Q: What does HSEsol give for an isolated sheet of WSSe in No. 164 (1 layer thick) (remark: doubtful)?
A: The ionization energy is 5.6 eV.

Q: What does HSE03 give for the (010) Pb5SSe2Te2 surface in No. 160 (film thickness 8.8 Å)?
A: The ionization energy is 4.9 eV.

Task: estimate the GGA-PBEsol result for the (10-10) surface of wurtzite MgO in P63mc (8.6 Å film).
Answer: ionization energy 5.5 eV
Measurements on MgO (Fm-3m) find an ionisation energy of 9.1 eV (UPS).

Task: estimate the LAK result for the (0001) 4H-germanium surface in No. 194 (H-capped slab of thickness 13.3 Å).
Answer: ionization energy 4.6 eV

Task: estimate the GGA-PBEsol result for a (010)-oriented surface of calcium fluoride (CaF2) in No. 62 (film thickness 3.6 Å).
Answer: ionization energy 9.0 eV
As measured, CaF2 (Fm-3m) has an ionisation energy of 11.96 eV (printed as work function, counted from valence band top).

Task: estimate the r2SCAN meta-GGA result for a sheet of W2SeTe3 in Pm (1 layer) (remark: doubtful).
Answer: ionization energy 4.6 eV

Task: estimate the PBE0@PBE result for the (010) surface of BaNCSCl in P21/m (6.9 Å film).
Answer: ionization energy 6.5 eV

Task: estimate the GGA-PBEsol result for the (100) Ga3Al2PSb4 surface in No. 44 (film thickness 4.2 Å).
Answer: ionization energy 4.8 eV